Relaxed structures from a DFT study of W on Si's site at the perfect 60° dislocation in Si (Fd-3m)

They can include metastable forms and reference structures, such as a clean host or a free molecule. Learned potentials proposed many of the starting structures, and made any amorphous part.

The defect in the dipole's cell (Si575W, charge -2), relaxed in r2SCAN:
576
Lattice="18.2425 -18.9558 -1.0481 21.6862 18.9558 0.6063 0 0 15.3992" pbc="T T T"
Si 24.002 -0.344 -0.208
Si 17.626 -2.763 -0.061
Si 26.224 0.486 -0.108
Si 19.835 -16.201 0.006
Si 22.112 -15.39 0.019
Si 20.065 -6.705 0.05
Si 15.475 -3.601 0.005
Si 22.139 -3.525 -0.031
Si 24.362 -2.705 -0.012
Si 15.489 -15.443 0.058
Si 15.651 -13.091 0.128
Si 22.285 -13.025 0.069
Si 24.554 -12.258 0.111
Si 17.856 -12.25 0.084
Si 17.902 -9.888 0.103
Si 24.603 -9.865 0.109
Si 20.113 -9.072 0.08
Si 13.496 -6.841 0.142
Si 26.853 -6.636 0.124
Si 15.639 -5.955 0.084
Si 22.281 -5.898 0.05
Si 11.284 -3.181 0.141
Si 13.54 -9.162 0.17
Si 26.855 -9.063 0.169
Si 29.096 -5.734 0.196
Si 29.109 -3.27 0.164
Si 11.339 -9.898 0.335
Si 10.878 -0.932 0.327
Si 31.541 -2.619 0.382
Si 9.118 -6.146 0.475
Si 38.789 -0.435 0.514
Si 32.196 -0.295 0.464
Si 34.487 0.388 0.528
Si 6.902 -6.788 0.593
Si 9.127 -3.858 0.585
Si 34.952 2.718 0.722
Si 4.961 -2.738 0.751
Si 30.777 3.829 0.864
Si 33.031 6.748 0.876
Si 5.412 -0.403 0.966
Si 7.689 0.317 1.034
Si 1.128 0.419 0.971
Si 30.811 6.117 1
Si 8.395 2.623 1.132
Si 28.598 9.857 1.122
Si 28.655 3.053 1.291
Si 10.835 3.29 1.341
Si 10.84 5.745 1.297
Si 26.473 6.747 1.267
Si 13.082 9.059 1.319
Si 26.412 9.086 1.268
Si 24.284 13.069 1.34
Si 29.18 0.662 1.435
Si 17.674 5.906 1.431
Si 24.302 5.934 1.379
Si 13.089 6.633 1.361
Si 19.885 6.705 1.423
Si 19.829 9.067 1.397
Si 15.335 9.858 1.376
Si 22.039 9.875 1.368
Si 22.079 12.234 1.391
Si 15.379 12.252 1.378
Si 17.648 13.014 1.415
Si 24.429 15.423 1.414
Si 15.62 2.721 1.494
Si 22.301 2.741 1.539
Si 17.829 3.542 1.511
Si 24.44 3.587 1.495
Si 17.815 15.379 1.468
Si 20.091 16.184 1.476
Si 13.972 -0.462 1.672
Si 20.588 -0.408 1.709
Si 16.113 0.384 1.661
Si 22.786 0.408 1.704
Si 18.767 -15.4 1.942
Si 18.764 -3.563 1.879
Si 14.369 -2.813 1.924
Si 20.953 -2.756 1.87
Si 27.203 -0.364 1.934
Si 16.533 -16.25 1.963
Si 18.944 -13.041 1.998
Si 21.178 -12.231 1.994
Si 21.228 -9.865 2.005
Si 16.804 -9.098 2.033
Si 23.463 -9.075 2.023
Si 16.743 -6.744 2.009
Si 23.425 -6.696 1.988
Si 18.928 -5.923 1.966
Si 25.659 -5.887 2.028
Si 12.354 -3.91 2.044
Si 25.554 -3.507 1.953
Si 14.596 -12.269 2.064
Si 14.62 -9.931 2.091
Si 27.976 -9.917 2.113
Si 30.227 -6.617 2.143
Si 12.429 -6.194 2.119
Si 27.803 -2.663 2.062
Si 10.234 -9.173 2.298
Si 32.514 -5.886 2.255
Si 32.644 -3.503 2.298
Si 10.222 -6.87 2.36
Si 34.979 -2.772 2.359
Si 35.503 -0.446 2.444
Si 31.299 0.673 2.417
Si 5.851 -5.959 2.54
Si 8.105 -2.948 2.545
Si 37.765 0.372 2.459
Si 5.914 -3.628 2.642
Si 31.761 2.942 2.746
Si 33.974 3.608 2.666
Si 10.831 -0.899 2.774
Si 34.076 5.937 2.772
Si 2.174 -0.394 2.896
Si 4.455 0.419 2.934
Si 8.55 -0.664 2.955
Si 4.957 2.75 2.991
Si 29.716 6.819 2.965
Si 29.692 9.125 3.025
Si 7.296 3.474 3.058
Si 7.424 5.864 3.092
Si 27.566 5.983 3.187
Si 9.709 6.604 3.198
Si 11.96 9.906 3.225
Si 25.314 9.911 3.189
Si 25.335 12.247 3.239
Si 12.142 2.622 3.321
Si 27.632 3.637 3.318
Si 14.28 5.872 3.306
Si 16.514 6.686 3.342
Si 23.194 6.729 3.304
Si 16.473 9.064 3.309
Si 23.133 9.081 3.284
Si 18.71 9.853 3.322
Si 18.757 12.22 3.336
Si 20.993 13.026 3.327
Si 25.532 2.761 3.424
Si 14.389 3.489 3.382
Si 21.166 3.555 3.441
Si 21.009 5.913 3.351
Si 21.165 15.385 3.389
Si 23.401 16.229 3.366
Si 12.681 0.301 3.498
Si 18.987 2.745 3.46
Si 17.237 -0.423 3.621
Si 19.408 0.4 3.609
Si 23.898 -0.409 3.702
Si 15.487 -3.603 3.849
Si 22.11 -3.559 3.82
Si 17.636 -2.767 3.794
Si 24.326 -2.751 3.845
Si 26.049 0.459 3.779
Si 19.837 -16.199 3.855
Si 15.487 -15.442 3.9
Si 22.11 -15.385 3.868
Si 22.283 -13.022 3.918
Si 17.857 -12.255 3.933
Si 20.107 -9.084 3.929
Si 20.052 -6.72 3.897
Si 15.641 -5.958 3.939
Si 22.264 -5.924 3.9
Si 11.208 -3.001 3.854
Si 15.65 -13.087 3.969
Si 24.551 -12.258 3.958
Si 17.897 -9.894 3.952
Si 24.599 -9.868 3.958
Si 13.549 -9.187 4.049
Si 26.852 -9.074 4.02
Si 13.511 -6.875 4.045
Si 26.845 -6.652 3.979
Si 29.103 -3.341 4.024
Si 29.099 -5.78 4.056
Si 11.341 -9.91 4.19
Si 31.526 -2.665 4.22
Si 9.127 -6.097 4.313
Si 32.157 -0.347 4.316
Si 6.909 -6.751 4.435
Si 9.12 -3.796 4.409
Si 38.803 -0.444 4.372
Si 34.465 0.387 4.37
Si 4.985 -2.739 4.616
Si 34.943 2.722 4.561
Si 33.028 6.735 4.73
Si 1.118 0.423 4.817
Si 30.808 3.779 4.751
Si 30.811 6.078 4.849
Si 5.508 -0.413 4.858
Si 7.856 0.295 4.972
Si 8.425 2.63 4.993
Si 28.594 9.894 4.969
Si 26.434 6.83 5.077
Si 26.395 9.148 5.094
Si 10.849 3.296 5.2
Si 10.845 5.747 5.152
Si 24.295 5.94 5.225
Si 13.094 6.633 5.212
Si 13.084 9.057 5.17
Si 19.828 9.069 5.247
Si 15.338 9.851 5.23
Si 22.039 9.879 5.217
Si 15.385 12.24 5.233
Si 22.08 12.239 5.242
Si 24.29 13.065 5.188
Si 15.604 2.722 5.341
Si 28.728 2.946 5.276
Si 24.437 3.586 5.33
Si 17.669 5.905 5.28
Si 19.883 6.705 5.273
Si 17.652 13.005 5.267
Si 17.824 15.366 5.322
Si 24.443 15.422 5.272
Si 20.094 16.178 5.327
Si 22.292 2.748 5.377
Si 17.817 3.537 5.363
Si 13.843 -0.504 5.492
Si 16.013 0.375 5.491
Si 20.537 -0.418 5.564
Si 22.694 0.404 5.558
Si 18.759 -3.573 5.735
Si 20.942 -2.763 5.722
Si 27.252 -0.334 5.722
Si 16.536 -16.247 5.807
Si 18.77 -15.404 5.791
Si 21.178 -12.236 5.847
Si 23.42 -6.703 5.84
Si 18.93 -5.931 5.819
Si 12.283 -3.738 5.808
Si 25.543 -3.512 5.807
Si 14.373 -2.814 5.761
Si 18.943 -13.044 5.85
Si 14.611 -12.284 5.919
Si 21.225 -9.869 5.856
Si 16.807 -9.099 5.885
Si 23.461 -9.081 5.875
Si 16.747 -6.745 5.861
Si 12.384 -6.064 5.935
Si 25.654 -5.893 5.883
Si 27.793 -2.653 5.885
Si 14.636 -9.957 5.951
Si 27.976 -9.919 5.966
Si 30.232 -6.631 6.005
Si 10.242 -9.145 6.137
Si 32.516 -5.889 6.106
Si 10.216 -6.841 6.199
Si 32.645 -3.505 6.151
Si 34.982 -2.773 6.204
Si 35.499 -0.445 6.288
Si 37.767 0.373 6.305
Si 31.39 0.639 6.278
Si 5.867 -5.947 6.397
Si 8.168 -2.945 6.419
Si 29.106 0.873 6.41
Si 5.959 -3.615 6.507
Si 34.02 3.611 6.532
Si 31.828 2.932 6.614
Si 34.089 5.94 6.622
Si 2.146 -0.394 6.734
Si 4.409 0.428 6.748
Si 4.95 2.754 6.836
Si 29.712 6.853 6.793
Si 8.753 -0.719 6.912
Si 7.293 3.487 6.901
Si 7.421 5.871 6.939
Si 29.699 9.154 6.86
Si 27.506 6.171 7.012
Si 9.707 6.606 7.048
Si 25.315 9.922 7.046
Si 27.57 3.887 7.057
Si 23.134 9.087 7.133
Si 11.963 9.897 7.081
Si 25.345 12.258 7.093
Si 12.146 2.592 7.181
Si 25.558 2.793 7.246
Si 14.387 3.48 7.239
Si 14.279 5.866 7.16
Si 21.009 5.915 7.202
Si 16.514 6.682 7.197
Si 23.193 6.734 7.152
Si 16.473 9.061 7.164
Si 18.709 9.852 7.175
Si 18.755 12.218 7.191
Si 20.99 13.023 7.181
Si 21.156 15.382 7.243
Si 23.388 16.225 7.211
Si 18.986 2.745 7.307
Si 21.167 3.556 7.288
Si 17.21 -0.421 7.447
Si 12.751 0.277 7.425
Si 23.821 -0.402 7.517
Si 19.383 0.398 7.456
Si 25.959 0.444 7.523
Si 17.623 -2.762 7.64
Si 19.83 -16.204 7.713
Si 22.108 -15.394 7.724
Si 15.473 -3.599 7.705
Si 22.107 -3.558 7.67
Si 24.316 -2.738 7.692
Si 15.514 -15.445 7.759
Si 15.658 -13.092 7.828
Si 22.282 -13.029 7.772
Si 17.86 -12.253 7.785
Si 24.551 -12.263 7.813
Si 17.899 -9.894 7.804
Si 24.599 -9.871 7.811
Si 20.108 -9.083 7.781
Si 13.499 -6.834 7.841
Si 20.052 -6.721 7.751
Si 26.846 -6.649 7.83
Si 15.641 -5.952 7.785
Si 22.263 -5.922 7.752
Si 11.287 -3.176 7.84
Si 13.547 -9.153 7.869
Si 26.852 -9.073 7.872
Si 29.097 -5.764 7.901
Si 29.1 -3.313 7.863
Si 11.347 -9.882 8.033
Si 10.882 -0.927 8.026
Si 31.537 -2.647 8.069
Si 9.121 -6.138 8.175
Si 38.781 -0.435 8.243
Si 32.23 -0.341 8.201
Si 34.508 0.381 8.24
Si 6.902 -6.772 8.292
Si 9.13 -3.851 8.284
Si 34.987 2.714 8.416
Si 4.962 -2.738 8.452
Si 30.808 3.851 8.559
Si 33.041 6.767 8.567
Si 5.412 -0.403 8.667
Si 7.688 0.316 8.734
Si 1.124 0.415 8.686
Si 30.823 6.135 8.674
Si 8.393 2.623 8.832
Si 28.592 9.878 8.821
Si 29.046 0.933 8.859
Si 28.641 3.189 8.956
Si 10.835 3.289 9.042
Si 10.84 5.743 8.998
Si 26.416 6.859 8.965
Si 13.084 9.054 9.025
Si 26.383 9.167 8.968
Si 24.286 13.065 9.039
Si 17.676 5.908 9.133
Si 24.29 5.941 9.075
Si 13.091 6.63 9.064
Si 19.888 6.707 9.125
Si 19.83 9.069 9.098
Si 15.337 9.855 9.083
Si 22.042 9.875 9.069
Si 15.382 12.248 9.091
Si 22.08 12.234 9.093
Si 17.651 13.013 9.122
Si 24.43 15.419 9.115
Si 15.62 2.723 9.197
Si 22.298 2.751 9.224
Si 17.828 3.543 9.216
Si 24.445 3.588 9.158
Si 17.816 15.378 9.182
Si 20.092 16.183 9.184
Si 13.973 -0.458 9.377
Si 20.534 -0.412 9.424
Si 16.114 0.386 9.369
Si 22.706 0.411 9.425
Si 27.186 -0.286 9.456
Si 18.757 -3.567 9.581
Si 14.372 -2.809 9.626
Si 20.941 -2.758 9.572
Si 16.526 -16.251 9.68
Si 18.762 -15.401 9.651
Si 18.942 -13.042 9.703
Si 21.177 -12.231 9.698
Si 21.227 -9.865 9.707
Si 16.803 -9.1 9.734
Si 23.463 -9.072 9.725
Si 16.74 -6.746 9.71
Si 23.426 -6.693 9.689
Si 18.925 -5.927 9.668
Si 25.66 -5.875 9.729
Si 12.356 -3.904 9.745
Si 25.551 -3.489 9.65
Si 27.792 -2.6 9.718
Si 14.597 -12.27 9.76
Si 14.62 -9.932 9.79
Si 27.975 -9.919 9.817
Si 12.434 -6.187 9.819
Si 30.225 -6.617 9.854
Si 10.243 -9.158 9.995
Si 32.508 -5.876 9.963
Si 32.622 -3.487 10.016
Si 31.151 0.705 10.008
Si 10.227 -6.858 10.06
Si 34.961 -2.765 10.065
Si 5.852 -5.956 10.245
Si 8.107 -2.947 10.246
Si 35.445 -0.433 10.196
Si 37.728 0.374 10.184
Si 5.916 -3.627 10.345
Si 31.804 2.93 10.394
Si 34.003 3.6 10.351
Si 10.832 -0.897 10.473
Si 34.079 5.933 10.458
Si 2.178 -0.399 10.604
Si 4.458 0.417 10.638
Si 29.727 6.847 10.641
Si 8.552 -0.663 10.655
Si 4.956 2.749 10.695
Si 29.701 9.147 10.716
Si 7.296 3.474 10.76
Si 7.424 5.863 10.794
Si 27.581 3.844 10.912
Si 27.534 6.141 10.863
Si 9.709 6.603 10.9
Si 11.959 9.905 10.93
Si 25.307 9.931 10.913
Si 12.143 2.622 11.023
Si 14.282 5.871 11.009
Si 16.517 6.685 11.046
Si 23.197 6.726 11.011
Si 16.475 9.063 11.015
Si 23.133 9.081 10.988
Si 18.713 9.852 11.025
Si 18.76 12.218 11.041
Si 25.332 12.261 10.953
Si 20.996 13.024 11.031
Si 25.553 2.797 11.083
Si 14.391 3.489 11.086
Si 21.179 3.561 11.138
Si 21.011 5.917 11.056
Si 21.167 15.382 11.095
Si 23.404 16.222 11.071
Si 12.681 0.302 11.201
Si 18.997 2.746 11.162
Si 17.235 -0.422 11.337
Si 19.405 0.402 11.334
Si 23.925 -0.379 11.362
Si 26.088 0.489 11.373
Si 22.12 -3.544 11.518
Si 17.637 -2.766 11.498
Si 24.335 -2.723 11.543
Si 19.836 -16.199 11.56
Si 15.462 -15.447 11.611
Si 22.109 -15.383 11.57
Si 22.284 -13.02 11.62
Si 17.849 -12.256 11.635
Si 20.107 -9.08 11.63
Si 20.057 -6.715 11.598
Si 15.642 -5.958 11.64
Si 22.27 -5.911 11.6
Si 15.488 -3.603 11.552
Si 11.209 -2.999 11.555
Si 15.638 -13.091 11.672
Si 24.551 -12.254 11.66
Si 17.896 -9.894 11.653
Si 24.6 -9.863 11.659
Si 13.55 -9.187 11.748
Si 26.852 -9.066 11.72
Si 13.512 -6.875 11.746
Si 26.845 -6.641 11.678
Si 29.085 -5.748 11.748
Si 29.076 -3.295 11.712
Si 11.344 -9.912 11.886
Si 31.477 -2.612 11.918
Si 9.129 -6.096 12.014
Si 6.913 -6.753 12.138
Si 9.121 -3.795 12.11
Si 38.797 -0.442 12.076
Si 31.898 -0.243 12.053
Si 34.306 0.409 12.089
Si 4.987 -2.74 12.319
Si 34.909 2.717 12.276
Si 30.833 3.778 12.367
Si 33.035 6.732 12.417
Si 1.115 0.423 12.519
Si 30.822 6.076 12.51
Si 5.515 -0.416 12.559
Si 28.742 2.885 12.643
Si 7.86 0.294 12.672
Si 8.427 2.629 12.693
Si 28.601 9.892 12.67
Si 26.438 6.846 12.804
Si 26.398 9.162 12.819
Si 10.849 3.297 12.9
Si 10.846 5.748 12.852
Si 24.308 5.935 12.932
Si 13.093 6.635 12.914
Si 13.084 9.059 12.873
Si 15.336 9.856 12.93
Si 22.041 9.875 12.921
Si 15.381 12.248 12.936
Si 22.082 12.235 12.946
Si 24.291 13.063 12.904
Si 15.61 2.721 13.043
Si 24.469 3.578 13.015
Si 17.672 5.902 12.984
Si 19.885 6.703 12.978
Si 19.83 9.066 12.95
Si 17.649 13.008 12.968
Si 17.815 15.371 13.023
Si 24.446 15.42 12.98
Si 20.088 16.179 13.027
Si 22.315 2.757 13.073
Si 17.827 3.536 13.065
Si 13.84 -0.505 13.197
Si 16.01 0.373 13.2
Si 20.592 -0.405 13.273
Si 27.417 -0.145 13.286
Si 22.768 0.424 13.256
Si 18.769 -3.567 13.435
Si 20.955 -2.754 13.424
Si 16.523 -16.245 13.511
Si 18.762 -15.4 13.492
Si 18.942 -13.04 13.549
Si 21.179 -12.227 13.547
Si 23.438 -6.677 13.539
Si 18.934 -5.926 13.519
Si 12.283 -3.741 13.509
Si 25.583 -3.454 13.495
Si 14.371 -2.815 13.463
Si 14.588 -12.298 13.62
Si 21.232 -9.858 13.556
Si 16.802 -9.103 13.585
Si 23.469 -9.062 13.575
Si 16.749 -6.746 13.561
Si 12.383 -6.068 13.635
Si 25.674 -5.85 13.578
Si 27.817 -2.524 13.584
Si 14.627 -9.967 13.651
Si 27.977 -9.913 13.664
Si 30.224 -6.608 13.697
Si 10.245 -9.154 13.835
Si 32.507 -5.865 13.8
Si 32.622 -3.472 13.842
Si 10.216 -6.848 13.899
Si 34.965 -2.76 13.899
Si 35.449 -0.426 13.962
Si 37.737 0.378 13.992
Si 5.869 -5.953 14.1
Si 8.167 -2.948 14.12
Si 30.994 0.656 14.088
Si 5.959 -3.62 14.209
Si 33.943 3.579 14.242
Si 31.717 2.906 14.299
Si 34.06 5.914 14.322
Si 2.154 -0.392 14.428
Si 4.415 0.43 14.445
Si 4.955 2.755 14.534
Si 29.762 6.834 14.478
Si 8.752 -0.721 14.614
W 28.673 1.488 14.572
Si 7.296 3.49 14.6
Si 7.423 5.874 14.638
Si 29.705 9.139 14.557
Si 27.571 3.793 14.74
Si 27.585 6.098 14.681
Si 9.708 6.611 14.747
Si 23.138 9.081 14.836
Si 11.96 9.913 14.777
Si 25.324 9.906 14.773
Si 25.35 12.247 14.809
Si 12.146 2.59 14.88
Si 14.387 3.479 14.937
Si 14.278 5.864 14.859
Si 21.015 5.911 14.905
Si 16.512 6.681 14.895
Si 23.201 6.727 14.857
Si 16.472 9.06 14.861
Si 18.708 9.851 14.874
Si 18.755 12.216 14.889
Si 20.989 13.022 14.879
Si 21.157 15.38 14.939
Si 23.387 16.229 14.911
Si 19.001 2.744 15.008
Si 25.543 2.799 14.978
Si 21.186 3.551 14.99
Si 17.228 -0.421 15.146
Si 12.744 0.274 15.125
Si 19.409 0.398 15.154
